* tetragonal Zn4AuPd3 (110) surface in P4/mmm, No. 123, 8.2 Å slab: vdW-DF2 (remark: doubtful) DOS near EF (about ±0.2 eV) 0.435 states/eV per atom
* tetragonal Zn3AuSr (100) surface in I4mm, No. 107, 8.5 Å slab: DFT (PBEsol) DOS near EF (about ±0.2 eV) 0.543 states/eV per atom
* orthorhombic AlZn3Y4 in Pmmm, No. 47, zirconium substituting for yttrium (next to 2 Al and 6 Zn), 1-in-16 replacement: DFT (PBEsol) DOS near EF (about ±0.4 eV) 0.787 states/eV per atom
* trigonal TiHf2Pb3O9 in P3m1, No. 156, vanadium substituting for hafnium (site 1 of 2), 1-in-4 replacement: r2SCAN meta-GGA calculated largest Eg near the Fermi energy 1.049 eV, calculated E_gap (HOMO-LUMO) 1.049 eV
* CdI2-type VBr2, freestanding sheet, number of layers: 1: PET-OMat-S+D3(BJ) (machine-learned potential) (remark: not the ground state) cleaving energy 0.27 J/m²
* trigonal Sn2FeNb6 in P31m, No. 157, germanium substituting for tin, 1-in-6 replacement: r2SCAN meta-GGA DOS near EF (about ±0.4 eV) 0.676 states/eV per atom
* orthorhombic Zn3PtCa in Cmcm, No. 63: DFT (PBEsol) calculated E_gap 0.00 eV
* cubic Sr3BaO4 in Pm-3m, No. 221, arsenic substituting for oxygen (next to 6 Sr), 1-in-16 replacement: r2SCAN+D4 substitution energy E_sub 6.10 eV
* CdV2Br6, neutral bromine vacancy defect (next to 3 V) in a sheet, supercell size: 27 atoms: HSE06 hybrid DFT (remark: not the ground state) calculated largest Eg near the Fermi energy 1.784 eV, calculated E_gap (HOMO-LUMO) 1.784 eV, total magnetization of the cell 19 Bohr magnetons, maximum local spin moment 2.805 Bohr magnetons
* monoclinic Pt3Si, antimony substituting for silicon, 1-in-8 replacement: HSE06 hybrid DFT DOS near EF (about ±0.4 eV) 0.210 states/eV per atom
* hexagonal YSeF (10-10) surface in P6_3/mmc, No. 194, 7.0 Å slab: HISS+SOC (remark: doubtful: it includes the strain energy of another functional's geometry) surface energy γ 0.81 J/m²
* monoclinic AgY5S4 in C2/m, No. 12: r2SCAN meta-GGA formation energy -1.86 eV atom⁻¹
* BaPdGe3, (100) film, about 9 Å thick, with Pt for the outermost Pd: vdW-DF3-opt2 WF 4.00 eV
* tetragonal Zn3Rh4Sb in I4/mmm, No. 139, neutral zinc-on-antimony antisite, supercell size: 32 atoms: r2SCAN meta-GGA DOS near EF (about ±0.4 eV) 0.302 states/eV per atom
* tetragonal Al2Nb3 in P4/mbm, No. 127: PET-MAD-S 1.6 (machine-learned potential) Voigt–Reuss–Hill shear modulus 91.97 GPa, Hill-averaged Young's modulus 228.0 GPa, C11 250.5 GPa, C12 90.06 GPa, C13 104.0 GPa, C33 217.7 GPa
* orthorhombic In4CdRh6Mn in Cmmm, No. 65: PET-OMat-S (machine-learned potential) formation energy -0.34 eV atom⁻¹
* tetragonal V5B2Ge in I4/mcm, No. 140: DFT (PBEsol) DOS near EF (about ±0.4 eV) 0.473 states/eV per atom
* Fe13Si2 in C2/m, (100) surface, 11.3 Å film: DFT (PBEsol) WF 4.44 eV
* orthorhombic AlGaAu2Ba in Cmme, No. 67: HSE06 hybrid DFT DOS near EF (about ±0.4 eV) 0.472 states/eV per atom
* Zn3Hf2, (001) thin film, about 8 Å thick, with indium in place of the outermost zinc: r2SCAN meta-GGA WF 4.28 eV
* Ba2SrAg in Pnma, (010) surface, 5.5 Å film: r2SCAN meta-GGA mean distance to the closest neighbouring atom 3.330 Å, separation of the film's two opposite outermost atomic planes 4.039 Å, min. internuclear distance 3.303 Å
* TaPd in P4/nmm, Cd substituting for Pd, 1 in 16: r2SCAN meta-GGA lattice parameter along the a axis 3.296 Å, c-axis lattice parameter 6.084 Å, average nearest-neighbor distance at the 14-coordinate dopant site 2.976 Å, atomic volume change ΔΩ/Ω0 0.842 %
* orthorhombic Zn6CuIr in Pmm2, No. 25: r2SCAN+SOC DOS near EF (about ±0.4 eV) 0.286 states/eV per atom
* orthorhombic SiP2 in Pnma, No. 62, freestanding sheet, 3-layer: DFT-LDA hole eff. mass (directional harmonic avg.) 0.684 m_e
* rhombohedral Al3InP3Sb in R3m, No. 160: DFT-LDA conduction-band effective mass 0.33 m_e
* rhombohedral Zn5Mg2O7 in R-3m, No. 166: HSE06 hybrid DFT (remark: doubtful: it includes the strain energy of another functional's geometry) formation energy -1.84 eV atom⁻¹
* trigonal CoIrLaO6 in P312, No. 149, neutral oxygen vacancy defect, supercell size: 27 atoms: r2SCAN meta-GGA near-EF spin polarization -32.28 %, total magnetization of the cell 6.946 Bohr magnetons, maximum local spin moment 1.112 Bohr magnetons
* monoclinic Cr3Ca2O8 (110) surface in C2/m, No. 12, 5.1 Å slab: PET-OMat-S (machine-learned potential) surface energy γ 0.59 J/m²
* orthorhombic Cd2KF5 in Immm, No. 71, sulfur substituting for fluorine (3-fold site), 1-in-20 replacement: r2SCAN meta-GGA lattice parameter along the a axis 3.538 Å, b-axis length 5.704 Å, c-axis lattice parameter 11.98 Å, average nearest-neighbor distance at the 3-coordinate dopant site 2.572 Å, atomic volume change ΔΩ/Ω0 3.594 %
* Co2NiGa3 in P4/mmm, (110) surface, 3.9 Å film: HSE06 hybrid DFT WF 4.51 eV
* tetragonal Cr2MoNbC2 in P4mm, No. 99: DFT-LDA DOS near EF (about ±0.4 eV) 0.662 states/eV per atom
* Hf4AuGaN2 in P-6m2, (11-20) surface, 8.0 Å film: vdW-DF2 (remark: doubtful: the k-mesh, or the interpolation on it, may be too coarse) DOS near EF (about ±0.2 eV) 0.642 states/eV per atom